First-principles data

Compound & Space group & Functional & Formation energy from the elements [eV per atom] \\
\hline
triclinic C15H18N2O2S & P-1, no. 2 & r²SCAN+rVV10 & -0.16 \\
hexagonal InPdSc & P-62m, no. 189 & r2SCAN meta-GGA & -0.81 \\
monoclinic AgCsMnTe3 & P21/m, no. 11 & r²SCAN+rVV10 & -0.57 \\
Ni5Sn & C2/m & r2SCAN meta-GGA & -0.03 \\
monoclinic AlCaO5Ta & C2/c, no. 15 & r2SCAN meta-GGA & -3.32 \\
tetragonal MnNbTa & I4mm, no. 107 & r2SCAN meta-GGA & -0.01 \\
cubic Rh6SnY12 & Im-3, no. 204 & r2SCAN meta-GGA & -0.68 \\
rhombohedral Cl6Na2RbY & R3, no. 146 & r²SCAN+rVV10 & -2.40 \\
orthorhombic BBr4Rb & Cmcm, no. 63 & r²SCAN+rVV10 & -1.06 \\
AuCr2Te4 & Fd-3m & r²SCAN+rVV10 & -0.35 \\
monoclinic F8K3Li2Zn & C2/m, no. 12 & r2SCAN meta-GGA & -2.75 \\
monoclinic O6PuRhSr2 & P21/c, no. 14 & r2SCAN meta-GGA & -2.65 \\
rhombohedral Cl6Li2RbY & R-3, no. 148 & r²SCAN+rVV10 & -2.39 \\
orthorhombic FeH4Pu & Cmcm, no. 63 & r2SCAN meta-GGA & -0.33 \\
orthorhombic HgLaRbS3 & Cmcm, no. 63 & r²SCAN+rVV10 & -1.53 \\
tetragonal Ag3In4PdSr2 & P-4m2, no. 115 & r2SCAN meta-GGA & -0.41 \\
monoclinic CCrFeSc2Si2 & Cm, no. 8 & r2SCAN meta-GGA & -0.56 \\
monoclinic C13H19N3O5 & P21, no. 4 & r²SCAN+rVV10 & -0.39 \\
monoclinic Au2GeP2 & C2/m, no. 12 & r2SCAN meta-GGA & -0.10 \\
rhombohedral Cl8MgPb3 & R-3m, no. 166 & r²SCAN+rVV10 & -1.56 \\
triclinic Am4O12Zr3 & P-1, no. 2 & r2SCAN meta-GGA & -3.49 \\
monoclinic AsSSc4Te2 & P2/m, no. 10 & r2SCAN meta-GGA & -1.60 \\
triclinic C32H30S2 & P-1, no. 2 & r²SCAN+rVV10 & -0.01 \\
orthorhombic Ge5Rh3Y2 & Ibam, no. 72 & r2SCAN meta-GGA & -0.84 \\